Simulation summary

| formula | system | theory | remark | electronic energy of the product complex relative to the isolated reactants [kJ/mol] |
|---|---|---|---|---|
| two-HF pathway for Si–N cleavage in the Si(CH₃)(NH₂)₂-NHSiH₃ model of SiCN in aqueous solution | associative reaction path, 1 M etchant as a preformed complex, 3 added explicit waters | ωB97M-V/SMD//B3LYP-D4 | this method missed its lab check | -184.4 |
| aqueous cleavage of the Si-Ge bond of Si(OH)2-Ge on an edge of a ten-atom cage cut from silicon and capped with H, as on a (100) face, with Si elsewhere (a cluster model of SiGe) by OH⁻ | 3 additional explicit water molecules, 1 M etchant, associative mechanism | ωB97M-V/SMD//B3LYP-D4 | this method missed its lab check | -160.5 |